| Formula | Symmetry | Case | Method | Remark | Result |
|---|---|---|---|---|---|
| C-substituted GaAs (F-43m, 1.56% C occupancy on the As site, 3.4×10²⁰ cm⁻³) | - | periodic array of neutral dopants, at the undoped r2SCAN lattice | r2SCAN | the same calculation in HSE06 missed its lab check | change in conductivity effective mass on including SOC (pristine host, rigid-band model, same hole density) 23 % |
| dissociation of gas-phase WH⁺ into W⁺ and H | - | - | ωB97M-V//ωB97X-D3(BJ) | not checked against measurements; includes a large, rough spin-orbit shift | dissociation energy (T = 0 K) 2.53 eV |
| intermetallic LaPdIn$_{2}$ | Cmcm | r2SCAN structure, axes a < c < b | r2SCAN+SOC | - | Sharvin conductance per unit area through the (111) plane 0.415 ×10¹⁵ S/m² |
| OsO + F⁻ channel of DEA to gaseous OsOF | - | - | ωB97M-V//ωB97X-D3(BJ) | not checked against measurements; a ground state's spin is unsure; spin-contaminated; lacks the spin-orbit correction | thermochemical threshold E$_{th}$(0 K) 2.42 eV |
| MoS$_{2}$ monolayer | - | one impact of a neutral 15 eV Ar atom, incident along the normal, aimed at a point 0.1 Å from the middle of the widest gap between the top atoms, on a line that passes 1.73 Å from S at the top and 1.87 Å from S at the top, slab at 0 K, at the moment of the greatest force on the projectile | r2SCAN+rVV10 on r2SCAN geometries | not checked against measurements; one trajectory, not a mean | P.E. w.r.t. the resting slab and a non-interacting projectile 8.30 eV |
| amorphous In-Zn mixed oxide with a molar In-to-Zn ratio of 1:1 | - | In atom (bonded to 5 O; 3.76 Å from the defect) at an O vacancy holding two H (charge 0; as two H on metals; the missing O was bonded to 4 In; nearest metals In at 2.1 Å, In at 2.1 Å, In at 2.3 Å, In at 2.5 Å and In at 3.5 Å) | r2SCAN | not checked against measurements; a learned potential made the glass; includes a lasting rearrangement of the glass; with the core hole its sign may differ | initial-state In 1s core-level shift (CLS) from the mean In binding energy in the defect-free film 0.10 eV; change in the atom's initial-state In 1s binding energy on introducing the defect -0.03 eV |
| NH$_{2}$/NH-terminated amorphous Si$_{3}$N$_{4}$ (4.3 NH$_{2}$/nm², 4.3 NH/nm²) | - | HfCl4 adsorbed on a full inhibitor layer of acetylacetone (enol) (bound by Hacac + NH2* → C5H7O2* + NH3; 3.4 per nm²), less one molecule per cell,, 1.16 nm² cell | r2SCAN+rVV10 | not checked against measurements; one patch of a glass that a learned potential made; the slab has a lower form | energy change on adsorption of the intact molecule (negative if bound) -1.56 eV |
| (0001)-oriented wurtzite-phase ZnO, surface-hydroxylated to 5.6 bridging OH groups/nm² | - | surface Zn atom (bonded to 3 O, and to S of the adsorbate; 1.1 Å below the adsorbate-free surface's top heavy atom) beside reacted H2S (split into SH (on Zn) and H (on O)), coverage 0.92 per nm² | PBEsol ΔSCF on r2SCAN+rVV10 geometries | its lab check passed, but had no case like this; the slab has an unscreened polarization field; the slab's own field lowers the top's lines by roughly 0.2 eV against the substrate's; other products may be lower | XPS chemical shift of Zn 2p3/2 from the substrate component 0.35 eV |
| V_O in amorphous In-Ga-O (In:Ga = 1:1 at. ratio) | - | 180-atom sample no. 7 | HSE06 (relaxed in HSE06) + transition-state theory with r2SCAN prefactors | a learned potential made the glass; not checked against measurements; corrected for the glass's own relaxation | log₁₀(D / cm² s⁻¹) in charge state +2 at 100 °C -19.6; log₁₀(D / cm² s⁻¹) in charge state +2 at 200 °C -16.1; log₁₀(D / cm² s⁻¹) in charge state +2 at 300 °C -13.8; log₁₀(D / cm² s⁻¹) in charge state +2 at 400 °C -12.2 |
| an isolated pair of neutral La and Hg atoms | - | lowest electronic state found, classical scattering by the repulsive part of the potential, by centre-of-mass energy | scalar-relativistic CCSD(T) | not checked against measurements | momentum-transport cross section for collisions at 100 eV 6.05 Å²; momentum-transport cross section for collisions at 300 eV 3.94 Å²; momentum-transport cross section for collisions at 1000 eV 2.33 Å²; momentum-transport cross section for collisions at 3000 eV 1.31 Å² |
| bare Ru(0001) | - | reaction HfCl4 → HfCl3* + Cl* at a full inhibitor layer of N,N-dimethylaniline (bound by PhNMe2 → C8H10N* + ½ H2; 1.9 per nm²), less one molecule per cell,, 1.57 nm² cell, gas at 10 Pa | transition-state theory on rev-vdW-DF2//r2SCAN+rVV10 | not checked against measurements; from a constrained structure, not a true saddle; the product can fall back, so it assumes a further step that takes 1 s; with estimated vibrations | log10 of the net rate per site in s⁻¹ at 150 °C, for this reaction in the absence of competing ones -0.6; log10 of the net rate per site in s⁻¹ at 250 °C, for this reaction in the absence of competing ones -0.4; log10 of the net rate per site in s⁻¹ at 350 °C, for this reaction in the absence of competing ones -0.2 |
| gas-phase dissociation RhCp(C2H4)⁺ → RhCp + C2H4⁺ | - | - | ωB97M-V//ωB97X-D3(BJ) | not checked against measurements | dissociation energy (T = 0 K) 5.30 eV |
| bare (100) face of TiN | - | full inhibitor layer of diethyl disulfide (bound by Et2S2 → 2 C2H5S*), 1.78 nm² cell, 2.8 molecules per nm² | rev-vdW-DF2//r2SCAN+rVV10 | r2SCAN+rVV10 missed its lab check on layers' densities and losses; its electronic state is in doubt | reaction energy per molecule, averaged over the layer -2.41 eV; adsorption reaction energy of the weakest-bound molecule in the layer (negative = exothermic) -2.14 eV |
| cluster of 4 Ir atoms on the bare TiC(100) surface | - | lowest form found, unreacted with the surface | RPBE | the same calculation in r2SCAN+rVV10 missed its lab check | cluster binding energy per atom vs. separated adatoms on the surface (positive = bound) 0.83 eV; reaction energy for cluster(N) → cluster(N−1) + isolated adatom, all adsorbed 0.91 eV; energy per atom above the bulk-metal reference 1.32 eV; mean adsorption energy per atom relative to free atoms (positive = exothermic) 5.21 eV |
| bare rutile TiO2(110) | - | reaction HfCl4 → HfCl3* + Cl* (dissociative adsorption), 1.15 nm² cell | ωB97M-V//r2SCAN+rVV10 | r2SCAN+rVV10 missed its lab check on barriers; sensitive to the slab's thickness | E$_{a}$ from the adsorbed state 0.39 eV; energy of the transition state above the separated reactants -1.96 eV; barrier for the reverse reaction 0.01 eV; overall energy barrier (largest rise from any state to a later one) 0.39 eV |
| gas-phase reaction ZrF4 → ZrF3 + F | - | - | a collision-limit estimate on ωB97M(2)//PBE0-D3(BJ) | not checked against measurements | log10 k$_{∞}$ (s⁻¹), upper bound, 200 °C -53.9; log10 k$_{∞}$ (s⁻¹), upper bound, 300 °C -41.5; log10 k$_{∞}$ (s⁻¹), upper bound, 400 °C -32.8 |